rev-vdW-DF2 run on α-cristobalite SiO2(101) with a single-silanol density of 4.9 nm⁻², band of the O-H stretch of OH bonded to Hf (the lower in wavenumber of 2 such; one mode per cell) at the reacting site after the step Hf-O-H* + Ti(OMe)4 → Hf-O-Ti(OMe)3* + MeOH (earlier: HfCl4 binds at O-H and loses Cl as HCl, then H2O replaces the grafted group's Cl with OH, releasing HCl (three times)), 1.6 nm² surface cell (remark: the product may have lower forms) finished: avg. bond length (stretching bonds) = 0.973 angstrom
LAK on r2SCAN geometries run on amorphous Ga-Zn oxide (Ga:Zn = 1:1), Ga atom (bonded to 5 O; 3.37 Å from the defect) at interstitial H (charge +1; as a hydroxyl; nearest metals Zn at 2.5 Å, Ga at 2.5 Å, Zn at 2.5 Å, Zn at 2.6 Å and Ga at 2.8 Å) (remark: such values missed their lab check; a learned potential made the glass; includes a lasting rearrangement of the glass) finished: quadrupole interaction constant C_Q of the ⁷¹Ga nucleus = 10.9 MHz
r2SCAN+rVV10 run on fluorine-terminated (110) face of rutile SnO2 with 4.7 bridging and 4.7 singly coordinated F per nm², etch step *SnF + *O + HF(g) + H2O(g) → *SnF-F + *O-H + H2O(g), where F is shared with Sn and Sn (HF splitting its H-F bond over SnF and O, with H2O as the proton's relay), 1.29 nm² supercell (remark: not checked against measurements; other bonds change too; sensitive to the slab's thickness) finished: best-site net reaction energy including product desorption, relative to the separated reactants = 0.98 eV
optB88-vdW//rev-vdW-DF2 run on Rh(CH2CHCH2)3(ads) → Rh(CH2CHCH2)2(CH2CHCH)(ads) + H(ads) on Rh(211) at a NH precoverage of 7.9 nm⁻², supercell area of 1.78 nm² (remark: the same calculation in rev-vdW-DF2 missed its lab check on clean surfaces' barriers; the layer rearranges into a higher form than its reference, and a lower one may exist; the barrier may be too low, as DFT didn't follow the whole path) finished: energy of the activated complex relative to the reactant in the gas phase = -0.58 eV
RPBE run on single Nb adatom at a step along the close-packed direction of Nb(110) (remark: the slab's magnetism may be an artefact) finished: energy change on moving from the terrace to the foot of the step = -1.180 eV
PBEsol on HSE06 geometries run on m-ZrO2, Mn(Zr), spin-5/2 center with charge -2 and roughly C1 symmetry finished: total manganese spin population = 4.52 electrons, total oxygen spin population = 0.39 electrons, total zirconium spin population = 0.09 electrons
r2SCAN+rVV10 run on β-Si3N4(0001) with 6.0 OH and 6.0 NH per nm², etch step (*N)2(*NH)Si(OH) + H2O(g) + H2O(g) → (*N)2Si(OH)2···*NH2 + H2O(g) (H2O adding across the Si-N back bond (to *NH), with a second H2O as the proton's relay), 1.50 nm² cell (remark: the surface is metastable, as it has a lower form) finished: Δμz per cell (TS − initial surface, z pointing out of the surface) = 0.47 e Å, change in perpendicular dipole moment per cell from the starting surface to the end of the step (positive towards the vacuum, any evolved gas removed) = 0.38 e Å
RPBE//r2SCAN+rVV10 run on slab of Ge(100)-(2×1) with one OH and one H bonded to every dimer, OH lining one side of the row and H the other, etch step (*Ge)2(*GeH)Ge(OH) + HCl(g) → (*Ge)2GeCl(OH) + *GeH2 (HCl breaking the Ge-Ge dimer bond), Ge centre, initial d(Ge–O) = 1.80 Å, d(Ge–Ge) = 2.44, 2.45, 2.51 Å, breaking the bond initially 2.51 Å long, 1.28 nm² cell (remark: r2SCAN+rVV10 missed its lab check on barriers; a higher saddle may lie on the way; a lower path may exist) finished: energy of the transition state with respect to the infinitely separated reactants = 1.36 eV, backward barrier = 1.43 eV
DFT (r2SCAN) run on a-InGaZnO (In:Ga:Zn = 1:1:4), Zn atom (bonded to 4 O; to 5 O without the defect; 2.37 Å from the defect) at an O vacancy with one H 3.8 Å away (charge -1; as H on metal; the missing O was bonded to 1 In, 1 Ga and 2 Zn; the metals nearest to the vacant site are Zn at 1.6 Å, In at 1.6 Å, Zn at 2.1 Å, Zn at 2.4 Å and Ga at 2.9 Å) (remark: not checked against measurements; a learned potential made the glass; it may ionize in a larger cell; metals trap two of the electrons, and in HSE06 such forms are almost never as stable as charge +1; without the cell's charged background, about 0.2 eV higher per unit of positive charge; with the core hole its sign may differ) finished: initial-state ΔBE(Zn 1s) vs. the Zn mean in the defect-free film = 0.06 eV, initial-state Zn 1s core-level binding energy shift relative to the same atom in the defect-free structure = 0.20 eV
r2SCAN with HSE06 band edges run on Ga7AlAs8 (space group F-43m), Si(As), ordered-alloy host, Wyckoff position 16e, coordinated by 4 Ga atoms (mean bond length 2.46 Å), elemental reservoirs (remark: not checked against measurements) finished: defect formation energy E^f for a mid-gap Fermi level = 1.19 eV, q minimizing the formation energy E_f(q) at EF = Eg/2 above the VBM = -1 e
hybrid DFT (HSE06) run on an O vacancy near the interface of Al2O3 on In-terminated InP(001), 0.1 Å into the amorphous Al2O3 from interface 1, the upper cation-terminated (001) face of InP against Al2O3, at a site bonded to 1 Al + 2 In (remark: one site in one model) finished: total spin moment in charge state +2 = 0.00 μB, shortest Al-In internuclear distance across the vacancy with the defect in charge state +2 = 4.02 angstrom
hybrid DFT (HSE06) run on tetragonal Hf0.5Zr0.5O2:Ba,Ta (P42/nmc, 3.12% Ba and 6.25% Ta relative to all cations), σ = 0, single SQS configuration, Zr15Hf14Ta2BaO64 (remark: the same calculation in r2SCAN+rVV10 missed its lab check; the tetragonal cell is distorted, and is tetragonal only on average) finished: εr^S (static, mean) = 42.2, lowest principal low-frequency permittivity at constant strain, electronic plus ionic = 19.1, intermediate principal value of the clamped static dielectric tensor = 46.7, largest principal static dielectric constant at fixed strain = 60.8
r2SCAN+rVV10 run on amorphous InGaZnO4 with 6.9 OH per nm², band of the W-F stretch of F bonded to W (the higher in wavenumber of 2 such; one mode per cell) at the reacting site before the step O-H* + O-WF5* → (O)2WF4* + HF (earlier: WF6 binds at O-H and loses F as HF), 1.2 nm² cell (remark: such values missed their lab check in r2SCAN+rVV10; one small patch, and a learned potential made the glass) finished: wave number (harmonic) = 685 cm-1, harmonic wavenumber ν̃ of the deuterated analogue (D instead of H) = 686 cm-1
r2SCAN ΔSCF run on amorphous HfO2 between Ti3AlC(001) electrodes, added C atom (bonded to 3 Ti at 2.07 to 2.22 Å, 2 Al at 2.11 to 2.17 Å and 1 Hf at 2.30 Å; 0.4 Å outside the electrode's outer plane) at C on O's site (0.4 Å outside the electrode's outer plane) in a stack (remark: atoms' shifts narrowly missed their lab check; one small model of the interface; includes a wider rearrangement of the stack; atoms move off their sites; the stack's own moments are left out) finished: C 1s BE (vs. EF, calibrated to one measured line) = 282.62 eV, C 1s BE shift vs. the mean BE inside the defect-free electrode = 0.53 eV
r2SCAN on HSE06 geometries run on monoclinic HfO2 (space group P21/c), In(Hf)-S(O), charge 0, spin 1/2, on the O site with 3 Hf at a mean 2.08 Å, about C1 symmetry, nucleus: Hf with 6 O at 2.07 to 2.19 Å and 1 S at 2.46 Å, 2.46 Å from the atom with the most spin (remark: this charge is never the stable one; the isotropic part lacks core polarization) finished: ¹⁷⁷Hf isotropic hyperfine parameter a_iso = -15.3 MHz, ¹⁷⁷Hf anisotropic hyperfine parameter b (A∥ = a + 2b) = -0.74 MHz
LAK ΔSCF on r2SCAN geometries run on a-InGaZnO (In:Ga:Zn = 3:1:2), O atom (neighbours Ga at 1.93 Å (which has 4 O), Zn at 1.98 Å (4 O), In at 2.27 Å (5 O), In at 2.31 Å (6 O); 2.77 Å from the defect) at an O vacancy (charge +2; the missing O was bonded to 2 In, 1 Ga and 1 Zn; nearest metals In at 1.9 Å, Ga at 2.0 Å, In at 2.6 Å, In at 2.9 Å and Zn at 3.2 Å) (remark: not checked against measurements; a learned potential made the glass; includes a lasting rearrangement of the glass; without the cell's charged background, about 0.2 eV higher per unit of positive charge) finished: oxygen 1s core-level binding energy minus its mean value in the film without defects = 0.74 eV
LAK on r2SCAN geometries run on amorphous oxide of In and Zn in the atomic ratio 1:3, Zn atom (bonded to 4 O; 2.16 Å from the defect) at an O vacancy holding one H (charge +1; as H on metal; the missing O was bonded to 1 In and 3 Zn; nearest metals In at 1.8 Å, Zn at 2.1 Å, Zn at 2.2 Å, Zn at 2.2 Å and In at 3.3 Å) (remark: such values missed their lab check; a learned potential made the glass) finished: ⁶⁷Zn quadrupole coupling C_Q (eQV_zz/h) = 14.0 MHz
one-shot HSE06 on r2SCAN+rVV10 orbitals and geometries run on free-standing (001) slab of antipolar orthorhombic (Pbca) Hf0.5Zr0.5O2 with 6 cation layers, indexing cell: 10.0 × 5.2 × 5.1 Å, cation order: alternating Hf/Zr planes, HF coverage: 2 per 53 Å² cell on each face (remark: not checked against measurements; sensitive to the arrangement of H; the k-mesh can miss a band edge) finished: EA (bulk band edge, mean of both faces) = 2.29 eV
hybrid DFT (HSE06) run on In on Si's site near the interface of amorphous SiO2 on amorphous InGaZnO4, 0.3 Å into the amorphous SiO2 from interface 2, at a site bonded to 4 O (remark: one site in one model; involves a charge at which the stack's own anions bond to each other; this method missed its lab check) finished: +1/0 trap level above the valence band edge of amorphous InGaZnO4 = 0.45 eV, thermodynamic transition level (+1/0), energy below the conduction band minimum of amorphous InGaZnO4 = 2.18 eV, +1/0 trap level above the valence band edge of amorphous SiO2 = 1.59 eV, thermodynamic transition level (+1/0), energy below the conduction band minimum of amorphous SiO2 = 5.88 eV
DFT (r2SCAN) run on sphalerite-structure GaN:(Li,Si) with 12.5 at.% Li and 25 at.% Si relative to all cations, σ = 0, single SQS configuration, Ga30Si12Li6N48 (remark: not checked against measurements) finished: ΔE vs. wurtzite (B4) = 43.9 meV per formula unit
HISS run on zinc-blende SiGe (space group F-43m), P on Ge's site next to a vacancy of Si, an ordered alloy, net spin 2 μB at charge -1 and 1 μB at charge -2 (remark: the spin is unsure; this method missed its lab check) finished: (-/2-) double acceptor level above the valence band = 1.15 eV, (-/2-) double acceptor level below the conduction band = 0.20 eV
HSE06 on r2SCAN geometries run on amorphous In-Ga-Zn oxide (In:Ga:Zn = 3:1:1), O atom (neighbours In at 2.14 Å (which has 4 O), In at 2.14 Å (4 O), In at 2.17 Å (6 O), Zn at 2.19 Å (4 O); 1.96 Å from the defect) at an O vacancy holding one H (charge -1; as H on metal; the missing O was bonded to 3 In and 1 Zn; nearest metals In at 2.0 Å, Zn at 2.2 Å, In at 2.3 Å, In at 2.3 Å and Ga at 3.0 Å) (remark: such values missed their lab check; a learned potential made the glass; it may ionize in a larger cell; metals trap two of the electrons, and in HSE06 such forms are almost never as stable as charge +1; includes a lasting rearrangement of the glass) finished: NQCC C_Q for ¹⁷O = -2.42 MHz, quadrupole asymmetry parameter η = 0.86
rev-vdW-DF2 run on solid C2H9B3Cl2N4 (SMILES CN(C)B1NB(Cl)NB(Cl)N1), P-1 phase, molecular solid, 4 formula units in each primitive cell finished: D_calc = 1.474 g/cm3, lowest Γ-point optical phonon wavenumber = 33 cm-1
RPBE//r2SCAN+rVV10 run on CoSi2(111) with an Si-Co-Si surface trilayer, originally bare, with an adsorbed Br density of 0.9 atoms nm⁻², reaction 1/2 Br2(g) → Br(surface), 1.10 nm² supercell (remark: not checked against measurements) finished: mean ΔE_rxn from zero up to this coverage = -1.23 eV